Compound & Symmetry & Case & expt. & Method & Remark & Result \\
\hline
rhombohedral Ti9Au2Si2C6 & R-3m & - & - & r2SCAN meta-GGA & - & ρ 6.65 g/cm^3; energy above the convex hull of competing phases -2 meV per atom; cohesive energy per atom 6.35 eV/atom; N(E_F) 0.41 per eV per atom \\
orthorhombic MnSn & Pnma & - & - & r2SCAN meta-GGA & - & E_form 0.03 eV/atom \\
ZnGe(BO3)2 & R-3 & (0001) surface & - & r2SCAN meta-GGA & - & surface energy per unit area 0.99 J m-2 \\
CuIn11W12O48 & P1 & - & - & HSE06 hybrid DFT & - & ρ 8.32 g/cm^3; energy above the convex hull of competing phases 86 meV per atom \\
reedmergnerite (NaSi3BO8) & - & - & density 2.78 g/cm³ (reedmergnerite, measured specific gravity) & r2SCAN+rVV10 & - & ρ 2.78 g/cm^3; energy above the convex hull of competing phases 6 meV per atom; cohesive energy per atom 6.33 eV/atom \\
RbNbSe2 & Pnma & - & - & r2SCAN+rVV10 & - & E_form -1.17 eV/atom \\
orthorhombic NaPd3O4 & Pmmm & - & - & r2SCAN meta-GGA & - & cell volume per atom 11.8 Å3/atom \\
Mg4Rh7P6 & Im-3m & - & - & r2SCAN meta-GGA & - & B_0 167 GPa \\
PbFCl-type NdOCl & - & - & - & r2SCAN0 & - & ρ 5.87 g/cm^3; energy above the convex hull of competing phases -196 meV per atom \\
triclinic MgNiIn4Al4F30 & P-1 & - & - & r2SCAN+rVV10 & - & ρ 4.21 g/cm^3; energy above the convex hull of competing phases 14 meV per atom; cohesive energy per atom 4.67 eV/atom \\
cubic Ag3Ta4O12 & Im-3 & - & - & r2SCAN meta-GGA & - & cell volume per atom 12.4 Å3/atom \\
monoclinic BeAl14SiC12 & Cm & - & - & SCAN & - & E_form -0.20 eV/atom \\
monoclinic Rb2HgI2Cl2 & P2_1/m & - & - & HSE06 hybrid DFT & - & calculated VBM–CBM gap 3.39 eV \\
hexagonal Ru2Si & P-62m & - & - & r2SCAN meta-GGA & the magnetic order is undecided & total magnetic moment per atom 0.05 μB/atom \\
monoclinic MgZn5O6 & C2 & - & - & HSE06 hybrid DFT & - & energy above the convex hull of competing phases 26 meV per atom \\
Cu2AsPS4 & Pmn21 & - & - & HSE06 hybrid DFT & - & calculated VBM–CBM gap 0.96 eV \\
Ag2Cd2InV3O12 & Cc & - & - & r2SCAN meta-GGA & - & total magnetic moment per atom 0.00 μB/atom \\
rhombohedral Zn6Sc5N9 & R-3m & - & - & DFT-LDA & - & ρ 5.68 g/cm^3; energy above the convex hull of competing phases -4 meV per atom \\
monoclinic AcAsS (001) surface & C2/m & - & - & r2SCAN meta-GGA & - & VBM depth below vacuum 4.93 eV \\
monoclinic ScTi3Sn7SbO16 & P2_1 & - & - & HSE06 hybrid DFT & - & calculated VBM–CBM gap 2.11 eV \\
tetragonal Tl2Ba3O6 (102) surface & I4/mmm & - & - & r2SCAN meta-GGA & - & surface energy per unit area 0.68 J m-2 \\
Ba28In24OSe19 & Cm & (001) surface & - & r2SCAN meta-GGA & on the Ba2OSe side of (001), next to Ba and O & r2SCAN H2(g) dissociative chemisorption barrier 0.1 eV; dissociation barrier of adsorbed H2 (r2SCAN) 0.20 eV; r²SCAN transition state energy for dissociative chemisorption of H2 0.10 eV; final-state energy for H2 dissociation onto adjacent sites (r2SCAN) -0.21 eV \\
orthorhombic AcSi & Cmcm & - & - & r2SCAN+rVV10 & - & B_0 61 GPa \\
KCu2PO4 & I4/mcm & - & - & HSE06 hybrid DFT & - & cell volume per atom 16.8 Å3/atom \\